First-principles data

La,Sc-codoped t-ZrO$_{2}$ (P42/nmc) with 6.25% La and 6.25% Sc on the cation sublattice and 3.12% of O sites vacant for charge compensation, zero pressure, one Zr$_{28}$La$_{2}$Sc$_{2}$O$_{62}$ SQS by r2SCAN+rVV10 (remark: the tetragonal cell is distorted, and is tetragonal only on average; the cell is held, and may deform if free) → mean Born dynamical charge of La 4.28 e, mean Born dynamical charge of Zr 5.38 e, mean Born dynamical charge of Sc 3.94 e, mean Born dynamical charge of O -2.70 e